Calculated properties

1. NiTlAtO6 (No. 149): r2SCAN+U cell volume per atom 12.8 Å3/atom
2. Gd2OS2 (No. 14): r2SCAN average net Bader charge per Gd atom 2.02 e, average net Bader charge per O atom -1.38 e, average net Bader charge per S atom -1.33 e